Simulation summary

When MnZnGa$_4$O$_8$ (space group F$\bar{4}$3m, No. 216) is calculated with r2SCAN meta-GGA, the highest spin magnetic moment among all atomic sites is 4.460 Bohr magnetons and the mixing enthalpy with respect to Fd$\bar{3}$m ZnGa$_2$O$_4$ and Fd$\bar{3}$m MnGa$_2$O$_4$ is 1.298 meV/atom.
We ran r2SCAN+rVV10 on CsMnBiCl$_6$(11$\bar{2}$0) (space group P312, No. 149) (3.4 Å film) and found that its highest spin magnetic moment among all atomic sites is 4.392 Bohr magnetons.
When an atomically thin sheet of CuAsF$_5$ (space group C2/c, No. 15) (1 layer) is calculated with HLE16 (remark: not the ground state), the highest spin magnetic moment among all atomic sites is 0.621 Bohr magnetons.
We ran SOGGA on sodium copper trifluoride (NaCuF$_3$) (space group Pnma, No. 62) and found that its highest spin magnetic moment among all atomic sites is 0.001 Bohr magnetons.